First-principles data

According to r2SCAN+rVV10, a surface Ir atom (bonded to 9 Ir, and to O of the adsorbate; 1.2 Å below the adsorbate-free surface's top heavy atom; one of 3 alike) beside intact adsorbed Ti(OMe)4 on p(2×2)-O/Ir(111) (0.25 ML, fcc hollow) (θ = 0.98 nm⁻²) (remark: a bond of the surface opens) has a shortest bond length Ir-Ir of 2.68 Å, a longest bond length Ir-Ir of 2.75 Å and a bond length Ir-O (to the adsorbate) of 2.14 Å.
According to PBEsol ΔSCF on r2SCAN+rVV10 geometries, a C atom (bonded to 4 C; one of 2 alike) of intact adsorbed 2,2,6,6-tetramethyl-3,5-heptanedione (enol) on amorphous Al2O3 with 7.2 OH per nm² (coverage 0.45 per nm²) (remark: not checked against measurements; one small patch, and a learned potential made the glass; the surface is metastable, as it has a lower form) has a core-level C 1s binding-energy shift (relative to C bonded to 4 C in gaseous Hthd, a mean over 2 such atoms) of -0.13 eV.
According to r2SCAN, CoAl in Pm-3m (uniaxial tension along [111] superimposed on a constant hydrostatic tensile stress of 2 GPa, other stress components relaxed, stress and strain relative to the hydrostatic state) (remark: run without spin, though a magnetic state lies lower at the highest stress) has a distance between the Co-Al neighbours that the load stretches most (at 27.5% tensile strain) of 3.124 Å, a distance between the Co-Al neighbours that the load stretches most (at 30% tensile strain) of 3.185 Å and a distance between the Co-Al neighbours that the load stretches most (at 32.5% tensile strain) of 3.247 Å.
According to r2SCAN, an O atom (bonded to 1 In and 2 Ga; 2.91 Å from the defect) at an O vacancy holding two H (charge +2; as one H on metal and a hydroxyl; the missing O was bonded to 3 Ga; nearest metals Ga at 1.9 Å, Ga at 2.0 Å, Ga at 2.4 Å, In at 3.3 Å and Ga at 3.3 Å) in amorphous In-Ga oxide (In:Ga = 1:1) (remark: such values missed their lab check; a learned potential made the glass) has a quadrupole coupling C_Q of ¹⁷O of 5.88 MHz and a field-gradient asymmetry η of 0.77.
At the rev-vdW-DF2 level, the band of the rock of CH3 bonded to Si (mixed with the antisymmetric Si-C stretch of CH3 bonded to Si; the 2nd highest in wavenumber of 3 such; 2 modes per cell) at the reacting site before the step SiMe3* → SiMe2* + Me* (earlier: SiMe3(NMe2) dissociates at its bond to NMe2) on clean Al(111) surface (in-plane cell area of 1.1 nm²) (remark: not checked against measurements) shows an infrared intensity (per cell, field normal to the surface) of 0.2 km/mol.
At the rev-vdW-DF2 level, the band of the antisymmetric C-H stretch of CH3 bonded to N (the lower in wavenumber of 2 such; 4 modes per cell) at the reacting site before the step N-Hf(NH2)(NMe2)2* + NH3 → N-Hf(NH2)2(NMe2)* + HNMe2 (earlier: Hf(NMe2)4 binds at N-H and loses NMe2 as HNMe2, then NH3 replaces the grafted group's NMe2 with NH2, releasing HNMe2) on (0001)-oriented β-Si3N4 with 6.0 NH2 and 6.0 NH surface species per nm² (in-plane cell area of 1.5 nm²) shows a mean length of the stretching bonds of 1.113 Å.
At the HSE06 level, the Ga–W complex (Ga_Hf–W_Hf) in HfZrO4 in Pc (polar orthorhombic phase, Hf and Zr in alternate (001) planes, charge 0, spin 1/2, about C1 symmetry, nucleus: W with 7 O at 1.89 to 2.28 Å, part of the defect and with the most spin) shows a net spin on the atom (in its Voronoi cell) of 0.755 electrons, a net s spin on the atom (in its PAW sphere) of 0.042 electrons, a net p spin on the atom (in its PAW sphere) of 0.003 electrons and a net d spin on the atom (in its PAW sphere) of 0.737 electrons.
At the r2SCAN ΔSCF on HSE06 geometries level, an N atom (bonded to 3 Si at 1.77 to 1.81 Å; 1.5 Å from the defect's centre; 1.9 Å into the Si from the interface) at a Si vacancy (charge 0; 2.5 Å into the Si from the interface) in a stack of Si3N4 film on the Si(001) substrate (remark: atoms' shifts narrowly missed their lab check; one small model of the interface; atoms move off their sites) shows a core-level N 1s binding-energy shift (relative to the same atom without the defect) of -0.11 eV.
At the r2SCAN level, a free-standing 2.95 nm thick (001) film of NbAs in I41md (20 atomic layers, unlike faces with the top one Nb-terminated, 300 K, current along the more conductive in-plane <100> axis, by projection on atomic spheres) (remark: magnetic here, unlike the bulk, perhaps spuriously) shows a share of the ballistic conductance (layer 13 from the top, Nb) of 4.6 %, a share of the ballistic conductance (layer 14 from the top, As) of 1.3 %, a share of the ballistic conductance (layer 15 from the top, Nb) of 8.2 %, a share of the ballistic conductance (layer 16 from the top, As) of 1.1 %, a share of the ballistic conductance (layer 17 from the top, Nb) of 7.4 % and a share of the ballistic conductance (layer 18 from the top, As) of 1.7 %.
According to RPBE//rev-vdW-DF2, Ta(CH3)2Cl adsorbed on the Al-terminated (110) face of Al3Ta after preadsorption of 2.9 C2H5 species per nm² (in-plane cell area 1.4 nm²) (remark: the same calculation in rev-vdW-DF2 missed its lab check on clean surfaces) has a formation energy (against Ta(s), CH4(g), HCl(g) and H2(g)) of 1.31 eV and a change in adsorption energy from the clean surface (positive if weaker) of 0.34 eV.
At the HSE06 level, Ti on C's site in C in Fd-3m (net spin 0 μB at charge 0 and 1 μB at charge -1) shows a mass-weighted displacement ΔQ between the charge states (0/-1) of 3.61 amu^½ Å and a largest displacement of an atom between the charge states (0/-1) of 0.48 Å.
According to RPBE on rescaled r2SCAN geometries, C diffusing interstitially in Ti5Si3 in P63/mcm (remark: not checked against measurements; a lower path may have been missed) has a migration barrier for diffusion in three dimensions (without zero-point energy) of 3.60 eV and a migration barrier for diffusion in three dimensions (with zero-point energy from r2SCAN) of 3.58 eV.
At the PBEsol on r2SCAN geometries level, interstitial In in Ni2Si in Pnma (remark: not checked against measurements; it pushes an atom of Si off its site) shows a solution energy (against bulk In) of 5.03 eV.
According to ωB97M-V/SMD//B3LYP-D4 with no outer waters, Ce(C2HO4)(H2O)8³⁺ (aq) (capped square antiprismatic, singlet, ligand bound by 1 carboxyl O, protonated at carboxyl O; ligand, in any protonation state: oxalate) has a HOMO energy of -10.806 eV, a LUMO energy (may be a diffuse state) of -3.208 eV, a continuum solvation energy of -1890.9 kJ/mol and a dipole moment (about the center of mass) of 22.62 D.
According to r2SCAN ΔSCF on r2SCAN+rVV10 geometries, a C atom (in C4H13N2Si; bonded to 3 H and N; one of 4 alike) of the adsorbed product of the step SiH(NMe2)3 → SiH(NMe2)2* + NMe2* on bare Ge(100) p(2×2) surface with tilted dimers (θ = 0.78 nm⁻²) (remark: not checked against measurements; the product may have lower forms) has a core-level C 1s binding-energy shift (relative to C bonded to 3 H and N in gaseous SiH(NMe2)3) of -0.34 eV, an initial-state part of the C 1s shift (relative to C bonded to 3 H and N in gaseous SiH(NMe2)3) of 1.54 eV and a final-state (screening) part of the C 1s shift (relative to C bonded to 3 H and N in gaseous SiH(NMe2)3) of -1.88 eV.
At the rev-vdW-DF2 level, an ordered monolayer of the thiol C12H10S (R-SH → RS* + ½ H2, R = biphenyl-4-yl) on bare Ni(111) surface (packing density 4.81 molecules/nm², 2 per supercell) (remark: not checked against measurements) shows a reaction energy per molecule (from the uncoated surface and the gas, negative if favourable) of -2.25 eV, a reaction energy per area (from the uncoated surface and the gas, negative if favourable) of -10.8 eV/nm² and a work function of the uncoated surface of 5.36 eV.
At the PBEsol on r2SCAN+rVV10 geometries level, the Ruddlesden-Popper form of Ca4Hf3O10 ((001)-oriented film under 0% biaxial strain, space group P21/c, axes of the ideal Ruddlesden-Popper cell with a ≤ b) (remark: not checked against measurements; the Ruddlesden-Popper cell can't hold tilts that may lower it) shows a mean Born effective charge of Ca along a of 2.38 e, a mean Born effective charge of Ca along b of 2.38 e, a mean Born effective charge of Ca along c of 2.48 e, a mean Born effective charge of Hf along a of 5.58 e, a mean Born effective charge of Hf along b of 5.58 e and a mean Born effective charge of Hf along c of 5.22 e.
According to r2SCAN, the Be–Si complex (Be_In–Si_In) in InP (charge 0, Cs symmetry, local vibrational mode: the 6th highest of 12 found about its light atoms) (remark: further local modes may be missing; the cell may be too small) has a harmonic wavenumber of 363 cm-1 and a harmonic wavenumber (³⁰Si in place of ²⁸Si at the defect's Si) of 362 cm-1.
At the RPBE//rev-vdW-DF2 level, the reaction Cu(hfac)(cod)(g) + 2 Al(CH3)3(g) → CuAl(s) + Al(hfac)(CH3)2(g) + 1/2 cod(g) + 1/2 cyclo[CHCHCHCHCHCHCHCH](g) + 1/2 C2H4(g) + 3 CH4(g) (cod: 1,5-cyclooctadiene, hfac: hexafluoroacetylacetonate) (remark: this method missed its lab check, putting depositions too far uphill) shows an electronic reaction energy of -2.87 eV, a reaction free energy with each gas at 1 bar (200 °C) of -4.14 eV, a reaction free energy with each gas at 1 bar (300 °C) of -4.39 eV and a reaction free energy with each gas at 1 bar (400 °C) of -4.63 eV.
According to ωB97M-V/SMD//B3LYP-D4, the aqueous cleavage of the Al-P bond of AlCl2(H2O)-PH2 (a cluster model of AlP) by H3PO4 (3 further explicit waters, etchant at 1 mol/L, a path on which the metal first binds the new group) (remark: this method missed its lab check; includes the metal's uptake of water; the metal may hold too few waters) has an electronic energy of the reactant complex relative to the separated reactants of -57.7 kJ/mol, an electronic energy of the first transition state relative to the separated reactants (H transfer) of -51.0 kJ/mol, an electronic energy of the first intermediate relative to the separated reactants (with the bond whole and no new group other than water on the metal) of -145.5 kJ/mol, an electronic energy of the second intermediate relative to the separated reactants (with the bond whole and a new group other than water on the metal) of -119.2 kJ/mol, an electronic energy of the third transition state relative to the separated reactants (H transfer) of -116.0 kJ/mol and an electronic energy of the third intermediate relative to the separated reactants (with the bond whole and a new group other than water on the metal) of -172.0 kJ/mol.
At the RPBE level, a single Sb adatom on Rh(100) (remark: not checked against measurements) shows an adsorption energy from the free atom (negative if bound) of -4.600 eV.
At the PBE0-D3(BJ) on r2SCAN+rVV10 geometries level, the reaction Ga-O + CH3OH → Ga-OCH3 + H-O of one molecule with one Ga-O bond in amorphous InGaZnO4 (at one 1.86 Å bond picked as typical, with the attacked Ga bonded to 5 O, and the leaving O to 2 Ga, 1 In and 1 Zn at angles of 91°, 100° and 158° to the bond) (remark: not checked against measurements; a learned potential made the glass; other bonds change too; the search is unsure in glasses with a metal; includes a lasting rearrangement of the glass) shows an energy of the molecule beside the bond before it reacts (relative to the free gas and the empty glass) of 2.37 eV.
At the rev-vdW-DF2 level, an ordered monolayer of the thiol C6H5F9S (R-SH → RS* + ½ H2, R = 1H,1H,2H,2H-perfluorohexyl) on bare Ru(0001) surface (packing density 3.17 molecules/nm², 2 per supercell) shows a number of gauche bonds in the tails of 0 per cell, a mean number of bonds to the surface of 3 per molecule and a mean bond length from the molecule's S to the surface's Ru of 2.42 Å.
At the r2SCAN-D4//ωB97X-D3(BJ) level, the gas-phase protolysis In(CH3)(NH2)2 + NH3 → In(NH2)3 + CH4 (remark: the same calculation in ωB97M-V missed its lab check on activation energies) shows an activation enthalpy at 298 K (from separated reactants, singlet path) of 84.9 kJ/mol.